When monoclinic Ga8Pt3Ca3 [C2/m, monoclinic] is calculated with DFT-r2SCAN, the width of the hyperbolic frequency range is 0.00 eV and the average interband contribution to Im(ε) in the 800–2500 nm range is 47. We ran DFT-r2SCAN on PdPtSb2 [P-3m1] and found that its width of the hyperbolic frequency range is 0.00 eV and its average interband contribution to Im(ε) in the 800–2500 nm range is 38. When monoclinic ZnAgY [C2/m, monoclinic] is calculated with DFT-r2SCAN, the width of the hyperbolic frequency range is 0.00 eV and the average interband contribution to Im(ε) in the 800–2500 nm range is 42. We ran DFT-r2SCAN on tetragonal SnAl3Au4La2 [P-4m2, tetragonal] and found that its width of the hyperbolic frequency range is 0.00 eV and its average interband contribution to Im(ε) in the 800–2500 nm range is 23. When rhombohedral Al3Ga2Ag6 [R-3m, rhombohedral] is calculated with DFT-r2SCAN, the width of the hyperbolic frequency range is 0.00 eV and the average interband contribution to Im(ε) in the 800–2500 nm range is 51. We ran DFT-r2SCAN on hexagonal AlZn2Pd [P63/mmc, hexagonal] and found that its width of the hyperbolic frequency range is 0.00 eV and its average interband contribution to Im(ε) in the 800–2500 nm range is 13. We ran r2SCAN+U on tetragonal FeAg3O4 [I-42m, tetragonal] and found that its width of the hyperbolic frequency range is 0.00 eV and its average interband contribution to Im(ε) in the 800–2500 nm range is 12. When orthorhombic PdNb2Ta [Cmmm, orthorhombic] is calculated with DFT-r2SCAN, the width of the hyperbolic frequency range is 0.00 eV and the average interband contribution to Im(ε) in the 800–2500 nm range is 55. We ran DFT-r2SCAN on trigonal Au2AgMg3 [P-3m1, trigonal] and found that its width of the hyperbolic frequency range is 0.00 eV and its average interband contribution to Im(ε) in the 800–2500 nm range is 27. When tetragonal AuTiHf2 [P4/mmm, tetragonal] is calculated with DFT-r2SCAN, the width of the hyperbolic frequency range is 0.00 eV and the average interband contribution to Im(ε) in the 800–2500 nm range is 40. We ran DFT-r2SCAN on PdIn2Sn2 [I41/amd] and found that its width of the hyperbolic frequency range is 0.00 eV and its average interband contribution to Im(ε) in the 800–2500 nm range is 61. We ran DFT-r2SCAN on orthorhombic WTi3 [Cmcm, orthorhombic] and found that its width of the hyperbolic frequency range is 0.00 eV and its average interband contribution to Im(ε) in the 800–2500 nm range is 55.